Computed values

At the r2SCAN meta-GGA level, Nb2InS4 in Imm2 shows an imaginary dielectric function ε2 (interband only) at 0.5 eV of 5.7, an imaginary dielectric function ε2 (interband only) at 0.75 eV of 5.9, an imaginary dielectric function ε2 (interband only) at 1 eV of 4.9, an imaginary dielectric function ε2 (interband only) at 1.25 eV of 3.3, an imaginary dielectric function ε2 (interband only) at 1.5 eV of 2.0 and an imaginary dielectric function ε2 (interband only) at 2 eV of 5.0.
According to r2SCAN meta-GGA, V7Ta6 in R-3m has an imaginary dielectric function ε2 (interband only) at 3 eV of 20 and an imaginary dielectric function ε2 (interband only) at 5 eV of 13.
At the r2SCAN meta-GGA level, AgMg2Ca in Cmcm shows a mean Bader charge on calcium atoms of 1.32 e, a mean Bader charge on magnesium atoms of 0.82 e and a mean Bader charge on silver atoms of -2.96 e.
At the r2SCAN meta-GGA level, AlZn2Ni9 in P4/mmm shows a ΔEf of -0.2 eV per atom.
According to r2SCAN meta-GGA, GaSc4GeN2 in P-6m2 has an absorption cross section per unit volume of a small sphere in water from 400 to 700 nm of 21 μm²/μm³ and an absorption cross section per unit volume of a small sphere in water from 700 to 1350 nm of 4.8 μm²/μm³.
At the r2SCAN shifted to the HSE06 gap level, Zr3In2OF12 in R-3m shows a direct absorption onset at α = 1 μm⁻¹ of 4.45 eV, a calculated E_onset − Eg of 0.16 eV, a direct absorption onset at α = 10 μm⁻¹ of 5.31 eV, an α_dir(589 nm) of 0.00 per μm and an ideal solar conversion efficiency of a 0.5 micron thick PV cell without phonon-assisted absorption of 0.0 %.
At the r2SCAN+rVV10 level, Bi14Rh3 in Fddd shows a mean atoms-in-molecules (AIM) basin volume for Rh of 19.9 Å³ and a mean atoms-in-molecules (AIM) basin volume for Bi of 29.8 Å³.
According to r2SCAN meta-GGA, In5Zr in P4/mmm has a g(EF) of 0.50 per eV per atom.